{"compound": "Bi4 Ge1 Hg2 Pb1", "space_group": "I-4", "method": "GGA-PBEsol", "volume per atom [Å³/atom]": 36.8}
{"compound": "LiYSSe", "space_group": "R3m", "method": "HISS", "elastic modulus C13 [GPa]": 21.58, "elastic modulus C33 [GPa]": 74.18, "elastic modulus C44 [GPa]": 17.24, "Poisson's ratio (Hill)": 0.272, "v_L (polycrystal) [km/s]": 4.574, "v_t (polycrystal) [km/s]": 2.560}
{"compound": "As3 La6 P1", "space_group": "Cm", "method": "AM05", "density of electronic states g(E) within roughly 0.2 eV on either side of the Fermi level [states/eV per atom]": 0.883}
{"compound": "C1 Lu3", "space_group": "Immm", "method": "PET-OMat-S (machine-learned potential)", "volume per atom [Å³/atom]": 23.1}